Simulation summary

| formula | space group | case | theory | remark | calculated electronic band gap [eV] |
|---|---|---|---|---|---|
| RbLi2F3 | Immm | (100) surface, 5.8 Å film | mBEEF | - | 6.29 |
| BaSrRu2O6(1 0 0) surface | I-42m, #121 | 11.1 Å thick layer | hybrid DFT (HSE06) | doubtful | 0.65 |
| Cd2Zn5HgS2Te6 | Amm2, #38 | - | PBEsol+D3 | - | 0.71 |
| Rb2TiBr2Cl4 | I4/mmm, #139 | - | DFT-LDA | - | 1.56 |